Formula; Space group; Method; Distance to the next valence band [eV]
C12H12O3S; P-1, No. 2; r²SCAN+rVV10; 0.08
PmF3; I4/mmm; r2SCAN; 0.32
BiAsS3; Pnma, No. 62; r²SCAN+rVV10; 0.00
Rb2PdI4; P4/mmm, No. 123; r²SCAN+rVV10; 0.25
K2Po; Fm-3m, No. 225; r²SCAN+rVV10; 0.00
RbKTe2; P-62m, No. 189; r²SCAN+rVV10; 0.00
Rb2Sb4S7; P-1, No. 2; r²SCAN+rVV10; 0.00
SrCa2MoN4; Pbca, No. 61; r2SCAN; 0.00